| formula | space group | case | functional | result |
|---|---|---|---|---|
| FePtPdNi | Pmmm | -3.6% biaxial strain in the (001) plane | LDA (VWN) | density of states N(E) averaged over approximately EF ± 0.2 eV 0.933 states/eV per atom; mean magnitude of the group velocity on the Fermi surface 2.848 10⁵ m/s; degree of spin polarisation around EF -56.54 %; maximum site-projected spin moment 3.072 Bohr magnetons |
| Y2Mn2N3Cl3 | P-6m2, no. 187 | - | LDA | net spin moment 0.70 μ_B/atom |
| WMoCo6 | P-6m2, no. 187 | - | WC | density of states N(E) averaged over approximately EF ± 0.2 eV 0.792 states/eV per atom; degree of spin polarisation around EF -6.22 %; maximum site-projected spin moment 0.329 Bohr magnetons |
| LiNbSO | Pmm2 | -1.6% uniaxial strain along [100] | PBE | volume per atom 15.2 Å^3/atom |